Computed values

a free-standing (011) film of 12 cation layers cut from polar orthorhombic (Pca21) Hf0.5Zr0.5O2, polar axis c, Hf and Zr in alternate planes, with 3 H2O taken up on each face and 1 × (H⁺ taken off on the positive face and H⁺ added on the negative face) per 37 Å² cell; r2SCAN+rVV10 (remark: not checked against measurements; some molecules are loosely bound and turn easily; sensitive to the arrangement of H); vacuum level at the polarization's positive face minus that at its negative face: -0.51 eV
wurtzite ZnO (0001) slab model (space group P63mc, 6 cation layers, no substrate), NH2⁻/H⁺ adsorbed on the positive/negative polar surface, 4 of each per 2×2 supercell of area 36 Å²; PBEsol on r2SCAN+rVV10 geometries (remark: not checked against measurements; some molecules are loosely bound and turn easily; sensitive to the arrangement of H); vacuum level at the polarization's positive face minus that at its negative face: -0.09 eV